trigonal ordered Cd<sub>0.5</sub>Zn<sub>0.5</sub>O (No. 156) / HSE / theoretical band-gap energy: 1.51 eV